Calculated properties

With r²SCAN, against HSE06's band edges, we obtain for a Sb dopant on a Se site (Sb_Se) in Zn₂BeSe₃ in Cmc2₁ a Sb acceptor ionization energy of 1.33 eV and a depth of the deepest CTL from the closest band edge of 1.33 eV.